DFT results

crystal; symmetry; system; functional; result
VPt8; I4/mmm; Ge_Pt (next to 10 Pt and 2 V), 1/24 substitution; DFT (PBEsol); "unit cell dimension a 8.267 Å; lattice parameter c 3.880 Å; avg. dopant–NN distance (12 neighbors) 2.732 Å; volume change per atom 0.093 %"
FrKCl2; R-3m; -; DFT (r2SCAN); "unit cell dimension a 4.697 Å; lattice parameter c 23.77 Å"